[r²SCAN] Re3B (Cmcm), biaxially strained by -2.25% in the (001) plane: longest Re bond length in the first coordination shell = 2.208 Å, lattice strain perpendicular to the (001) planes = 2.571 %